Calculated properties

Task: estimate the LDA result for CsK2I2Br (Cmmm) (remark: doubtful: it includes the strain energy of another functional's geometry).
Answer: E_mix (ref. CsK2Br3 and CsK2I3, both I4/mmm) 23.59 meV/atom